Calculated properties

1. ScAg contact on 4H-SiC (0001): r²SCAN with HSE06 band edges (remark: this method failed its lab check) n-SBH 1.48 eV, p-SBH 1.65 eV
2. S_As at the interface of Al(001) with As-terminated GaAs(001), 1.56 x 10^14 cm^-2: HSE06 (remark: an idealized interface; the same calculation in r2SCAN failed its lab check on Si and Ge) electron barrier height 0.31 eV, p-type SBH 1.04 eV
3. Na(110) on C(111) (diamond structure): r²SCAN+rVV10 with HSE06 band edges n-SBH 3.60 eV
4. P6/mmm TaB2(10-11) on Ia-3 Gd2O3(110): r²SCAN+rVV10 with HSE06 band edges (remark: this method failed a lab check: a barrier's change between two metals on one substrate; 4f levels left out) n-SBH 1.92 eV, p-SBH 3.47 eV